Calculations on gold incorporated on the silver sublattice in stannite Ag2CdGeSe4 (I-42m) (1 of 10 replaced) with r2SCAN meta-GGA yield a lattice constant a of 5.896 Å, a lattice constant c of 12.16 Å, a mean distance from the doped site to its 4 nearest neighbours of 2.602 Å and a change in volume per atom of -0.112 %.
With SevenNet-0+D3(BJ) (machine-learned potential), we obtain for LaAlB2O6 (R-3) an elastic constant C44 of 46.29 GPa and a Poisson's ratio (Hill average) of 0.316.
With SOGGA, we obtain for Na5AuBr2Cl2 (C2/m) a hole mass (harmonic mean over directions) of 1.197 m_e and an energy of mixing from Na5AuCl4 and Na5AuBr4 in the C2/m structure of 2.864 meV/atom.
Calculations on a neutral Se vacancy (4-fold site) in CsCu4Se3 (P4/mmm) (32-atom cell) with SOGGA yield a density of states within about 0.4 eV of the Fermi level of 0.397 states/eV per atom.
Calculations on a neutral iridium monovacancy (site 2 of 2) in MoIr6Rh (P-6m2) (24-atom supercell, referenced to the pure elements) with r2SCAN meta-GGA yield a formation energy of 1.84 eV.
Calculations on the (001) face of CuGaOS (P21/c) (slab thickness = 14.7 Å) with GGA-PBEsol yield an electron affinity of 4.28 eV.
Calculations on Zr7C3N4 (Cm) with r2SCAN meta-GGA yield a lattice constant a of 5.686 Å, a lattice constant b of 3.285 Å and a lattice constant c of 18.84 Å.
Calculations on ZrNb2Co4Ge4 (Immm) with HSE06 hybrid DFT yield a formation energy of -0.30 eV/atom.
Calculations on the (010) face of ordered W0.5Mo0.5Ge0.5Si1.5 (Cmcm) (slab thickness = 11.9 Å) with r2SCAN+D3(BJ)+SOC yield a work function of 4.54 eV.
Calculations on a (110) film of Y2NiIn (about 7 Å thick (on the ordered crystal's own axes), with Ga for the outermost In) with rMS-RPBEl yield a work function of 3.06 eV.
With BEEF-vdW, we obtain for a neutral tin monovacancy in SnGe11 (R3) (48-site supercell) a density of states within about 0.4 eV of the Fermi level of 0.175 states/eV per atom.
Calculations on WRh2 (I41/amd) with SG4 (remark: doubtful: it includes the strain energy of another functional's geometry) yield a formation energy of -0.19 eV/atom.
With r2SCAN meta-GGA, we obtain for the (001) face of ZrWGe (Pnma) (slab thickness = 12.4 Å) a mean distance to the nearest neighbour of 2.652 Å, a distance between the film's outermost nuclei of 10.86 Å and a shortest distance between two atoms of 2.571 Å.
Calculations on the (11-20) face of ZrNbW2N4 (P-6m2) (slab thickness = 7.3 Å) with r2SCAN+SOC (remark: doubtful: it includes the strain energy of another functional's geometry) yield a surface energy of 2.08 J/m2.
Calculations on ordered Sr0.5Ca1.5Pd2CuGe3 (Cm) with GGA-PBEsol yield a volume of 19.3 Å³/atom.
Calculations on gold incorporated on the platinum sublattice in CrPtPd6 (P4/mmm) (1 of 4 replaced) with r2SCAN meta-GGA yield a density of states within about 0.4 eV of the Fermi level of 1.227 states/eV per atom, a spin polarisation near the Fermi level of 39.54 % and a largest spin moment on one atom of 3.458 μB.
With GGA-PBEsol, we obtain for BaOsO3 (Pm-3m) a density of states within about 0.4 eV of the Fermi level of 0.639 states/eV per atom, a spin polarisation near the Fermi level of -1.60 % and a largest spin moment on one atom of 0.288 μB.
Calculations on the (110) face of CsSnS3 (P-1) (slab thickness = 10.8 Å) with r2SCAN meta-GGA yield an electron affinity of 3.18 eV.
Calculations on Au substituting for Zn in Cu2ZnGeSTe3 (Cm) (1 in 4) with BEEF-vdW yield a density of states within about 0.4 eV of the Fermi level of 0.265 states/eV per atom.
With HSE06 hybrid DFT, we obtain for boron incorporated on the nitrogen sublattice (site 3 of 3) in Ti6CN5 (P-3m1) (1 of 20 replaced) a substitution energy of 2.28 eV.
With HSE06 hybrid DFT, we obtain for the (010) surface of YSc2Hf3N6 (C2/m) (14.4 Å film) a calculated band gap of 0.00 eV.
With HSE06 hybrid DFT, we obtain for the (010) face of ordered Hg0.4Zn0.6Se0.8Te0.2 (R3m) (slab thickness = 8.4 Å) a calculated smallest direct gap of 1.809 eV.
Calculations on I substituting for S in InS (Pnnm) (1 in 16) with GGA-PBEsol (remark: doubtful: it relaxed to a cell whose proportions differ from the given one's by over 8%) yield a substitution energy of 0.79 eV.
Calculations on the (100) face of BaZnTiSe4 (P4/nbm) (slab thickness = 4.1 Å) with r2SCAN+D3(BJ) yield a surface energy of 0.34 J/m2.
With GGA-PBEsol, we obtain for the (010) face of Ca2HfPbO6 (P21/c) (slab thickness = 5.8 Å) a calculated smallest direct gap of 1.716 eV.
With rev-vdW-DF2, we obtain for a neutral lanthanum-on-zinc antisite (14-fold site) in La4PtZn3 (P4/mmm) (32-site supercell) a density of states within about 0.4 eV of the Fermi level of 0.889 states/eV per atom.
With r2SCAN meta-GGA, we obtain for yttrium incorporated on the iridium sublattice in CuAu-type NbIr (1 of 16 replaced) a density of states within about 0.4 eV of the Fermi level of 0.718 states/eV per atom.
With r2SCAN+D3(BJ)+SOC, we obtain for a neutral B vacancy (next to 1 N) in GaB2NAs2 (P3m1) (54-atom cell, from the pure elements) (remark: doubtful: it includes the strain energy of another functional's geometry) a formation energy of 2.39 eV.
With HSE06 hybrid DFT, we obtain for Se substituting for Cu in CuAl2O4 (I41/amd) (1 in 4) a density of states within about 0.4 eV of the Fermi level of 0.118 states/eV per atom, a spin polarisation near the Fermi level of -82.87 %, a net spin moment of the cell of 1.009 μB and a largest spin moment on one atom of 0.380 μB.
Calculations on Ba5Ag (P4/mmm) with GGA-PBEsol yield a density of states within about 0.2 eV of the Fermi level of 1.458 states/eV per atom.
Calculations on platinum incorporated on the ruthenium sublattice in YRu2Ga2B (P4/mmm) (1 of 8 replaced) with r2SCAN meta-GGA yield a substitution energy of -0.06 eV.
Calculations on Sc substituting for Cu in CuPN2 (I-42d) (1 in 8) with DFT-LDA yield a calculated widest gap near the Fermi level of 1.648 eV and a calculated gap between filled and empty levels of 0.000 eV.